Simulation summary

Formula & Symmetry & Case & Method & Calculated band gap [eV] \\
\hline
Li$_{4}$Zn$_{27}$TeO$_{32}$ & P$\bar{4}$, tetragonal & - & HSE06 & 1.69 \\
IrSiTe & C2/c, monoclinic & - & r²SCAN+rVV10 & 1.07 \\
PbY$_{5}$Al$_{12}$N$_{18}$ & Pm, monoclinic & no spin & r²SCANh & 1.26 \\
SrRuGe & P4/nmm, tetragonal & - & HSE06 & 0.00 \\